formula; space group; case; method; remark; result
tetragonal AsO8VY2; I-4m2; -; r2SCAN; -; cell volume per atom 13.2 Å^3/atom
tetragonal Ag8Ga; I4/mmm; -; HSE06; -; formation energy per atom -0.01 eV/atom
trigonal N4TiVZr2; P3m1; -; r2SCAN; -; "ab-plane electron-phonon resistivity at 300 K 163.0 μΩ-cm; c-axis electron-phonon resistivity at 300 K 50.67 μΩ-cm; EPC constant λ 0.893; electron mean free path at 300 K 1.931 nm"
ScZr2MgN; P4/mmm; -; PBEsol; -; density of states N(E) averaged over approximately EF ± 0.2 eV 0.479 states/eV per atom
YCo2SiP; I4mm; -; SevenNet-l3i5 (machine-learned potential); -; cell volume per atom 14.3 Å^3/atom
monoclinic Ca2N2S; C2/c; -; PBEsol; -; "density of states N(E) averaged over approximately EF ± 0.2 eV 0.497 states/eV per atom; modulus of rigidity (Hill average) 32.97 GPa; Young's modulus (Voigt–Reuss–Hill average) 83.66 GPa; isotropic Poisson ratio (VRH) 0.269; longitudinal wave speed cL in a polycrystal 6.139 km s⁻¹; isotropic aggregate VS 3.452 km s⁻¹"
triclinic SSe; P1; biaxial ε∥ = -1.5%, (010) plane; HSE06+D3; -; "maximum first-shell bond length around sulfur 2.202 angstrom; lattice strain perpendicular to the (010) planes 1.642 %"
cubic MgO6SrTi2; Fm-3m; -; LMBJ; doubtful; reciprocal of the direction-averaged inverse hole effective mass 1.451 mₑ
LaYCu2O2Te2; P4mm; -; B1WC; -; cell volume per atom 18.9 Å^3/atom
tetragonal ordered PbS0.25Se0.5Te0.25; P4mm; -; PBEsol; doubtful; electron effective mass 0.28 mₑ
cubic Ba2NaSr; F-43m; -; r2SCAN; -; "density 2.846 g cm⁻³; mean nearest-neighbor separation 4.179 angstrom; cell parameter a 9.652 angstrom; average of the 8 shortest interatomic distances from the Na site 4.179 angstrom"
rhombohedral ordered In0.2Al0.8P0.2As0.8; R3m; +1.5% uniaxial deformation along [0001]; HSE06; -; computed E_gap 1.44 eV